DFT results

Ca(BF4)2 [I4/m]; r2SCAN+rVV10; ρ: 2.34 g/cm3; energy relative to competing phases: 27 meV/atom; cohesive energy: 5.45 eV per atom
Ca2Sn5Sb [P4/mmm]; r²SCAN; ρ: 6.16 g/cm3; energy relative to competing phases: 122 meV/atom; cohesive energy: 3.24 eV per atom; total density of states (TDOS) at E_F: 0.46 per eV per atom
Sr2O4C [Amm2]; DFT-LDA; ρ: 4.21 g/cm3
WTa2K2O9 [Cm]; r²SCAN; ρ: 6.93 g/cm3; energy relative to competing phases: 38 meV/atom; cohesive energy: 6.39 eV per atom
IrRhBaAs2 [I-4m2]; r²SCAN; ρ: 9.02 g/cm3; energy relative to competing phases: -8 meV/atom; cohesive energy: 4.92 eV per atom; total density of states (TDOS) at E_F: 0.53 per eV per atom
AuPt2 [P6_3mc]; r²SCAN; ρ: 20.33 g/cm3; energy relative to competing phases: 51 meV/atom; cohesive energy: 4.85 eV per atom; total density of states (TDOS) at E_F: 1.13 per eV per atom
CdBaLi2Sb2 [P3m1]; r²SCAN; ρ: 5.16 g/cm3; cohesive energy: 2.74 eV per atom
Au3Ba2K [P-3m1]; r²SCAN; ρ: 8.03 g/cm3; energy relative to competing phases: 41 meV/atom; cohesive energy: 3.16 eV per atom; total density of states (TDOS) at E_F: 0.69 per eV per atom
Th3Cs4O8 [R-3m]; r²SCAN; ρ: 6.54 g/cm3; energy relative to competing phases: 191 meV/atom; cohesive energy: 5.69 eV per atom
PtSr [Cmcm]; r²SCAN; ρ: 8.88 g/cm3; energy relative to competing phases: 34 meV/atom; cohesive energy: 4.61 eV per atom; total density of states (TDOS) at E_F: 0.14 per eV per atom
lead metavanadate [P-3]; r²SCAN; ρ: 5.81 g/cm3; cohesive energy: 5.54 eV per atom [observed: PbV2O6 (Pnma): density = 5.88 g/cm³]
wurtzite-derived Zn2PN3; r²SCAN; ρ: 5.40 g/cm3; energy relative to competing phases: -202 meV/atom; cohesive energy: 4.00 eV per atom
SrSbSeF [C2/m]; r2SCAN+rVV10; ρ: 5.33 g/cm3; energy relative to competing phases: 18 meV/atom; cohesive energy: 4.31 eV per atom; total density of states (TDOS) at E_F: 0.01 per eV per atom
PtZnSi [Pnma]; r²SCAN; ρ: 9.83 g/cm3; energy relative to competing phases: 18 meV/atom; cohesive energy: 4.45 eV per atom; total density of states (TDOS) at E_F: 0.39 per eV per atom
Pd2MgCa [P4/mmm]; r²SCAN; ρ: 6.22 g/cm3; energy relative to competing phases: 50 meV/atom; cohesive energy: 3.64 eV per atom; total density of states (TDOS) at E_F: 0.39 per eV per atom
NbLiO2F2 [C2]; r2SCAN+rVV10; ρ: 3.95 g/cm3; cohesive energy: 5.75 eV per atom
LiCaAl2 [R-3m]; r²SCAN; ρ: 2.03 g/cm3; energy relative to competing phases: 26 meV/atom; cohesive energy: 2.96 eV per atom; total density of states (TDOS) at E_F: 0.43 per eV per atom
WGaLaO6 [P312]; r²SCAN; ρ: 6.81 g/cm3; energy relative to competing phases: 62 meV/atom; cohesive energy: 6.24 eV per atom
CdNaF3 [Pnma]; r²SCAN; ρ: 4.60 g/cm3; energy relative to competing phases: 29 meV/atom; cohesive energy: 3.61 eV per atom
ScMg2Al [P4/mmm]; r²SCAN; ρ: 2.44 g/cm3; energy relative to competing phases: 39 meV/atom; cohesive energy: 2.96 eV per atom; total density of states (TDOS) at E_F: 0.53 per eV per atom
CeRu4P12 [Im-3]; r²SCAN; ρ: 5.80 g/cm3; energy relative to competing phases: -16 meV/atom; cohesive energy: 4.88 eV per atom
Zn2PCl [Pna2_1]; r²SCAN; ρ: 3.72 g/cm3; energy relative to competing phases: 19 meV/atom; cohesive energy: 2.58 eV per atom
GeTe3I2 [P-3m1]; r2SCAN+D4; ρ: 5.51 g/cm3; energy relative to competing phases: 52 meV/atom
gallium(III) chloride [C2/m]; rev-vdW-DF2; ρ: 2.51 g/cm3; energy relative to competing phases: 6 meV/atom [observed: GaCl3 (phase not stated): density = 2.47 g/cm³ (298 K)]
CsNa2TaO4 [P3121]; r²SCAN; ρ: 4.79 g/cm3; energy relative to competing phases: 48 meV/atom; cohesive energy: 5.21 eV per atom
CoTcMoP4 [Cm]; r²SCAN; ρ: 6.45 g/cm3; cohesive energy: 4.81 eV per atom; total density of states (TDOS) at E_F: 0.395 per eV per atom
URb4O5 [I4]; r²SCAN; ρ: 5.24 g/cm3; energy relative to competing phases: 37 meV/atom; cohesive energy: 4.64 eV per atom
RhCa2LiN2 [Pmmm]; r²SCAN; ρ: 3.72 g/cm3; energy relative to competing phases: 22 meV/atom; cohesive energy: 4.19 eV per atom; total density of states (TDOS) at E_F: 0.16 per eV per atom
calcium telluride [P-6m2], non-spin-polarized; r2SCAN+rVV10; ρ: 4.26 g/cm3; cohesive energy: 4.10 eV per atom [observed: CaTe (B1, Fm-3m): density = 4.33 g/cm³; CaTe (Fm-3m): cohesive energy = 662 kJ/mol, or 3.43 eV per atom (heats of formation)]
Be3Li4Na3Cl13 [P6_3]; GGA-PBEsol; ρ: 1.96 g/cm3
Ag2YbSi2 [I4/mmm]; r²SCAN; ρ: 7.98 g/cm3; energy relative to competing phases: -5 meV/atom; cohesive energy: 3.77 eV per atom; total density of states (TDOS) at E_F: 0.45 per eV per atom
PtPdSc2 [Amm2]; r²SCAN; ρ: 8.75 g/cm3; energy relative to competing phases: 44 meV/atom; cohesive energy: 5.55 eV per atom; total density of states (TDOS) at E_F: 0.66 per eV per atom